r²SCAN predicts that GdThB₈ (Cmmm) has a DOS at EF of 0.16 per eV per atom.
r²SCAN gives Fe₃Ni₃Al₂ (Pmmm) a DOS at EF of 0.66 per eV per atom.
r²SCAN predicts that Mg₁₆CrAl₁₂ (R3m) has a DOS at EF of 0.32 per eV per atom.
r²SCAN gives MgIrAgZn (F-43m) a DOS at EF of 0.32 per eV per atom.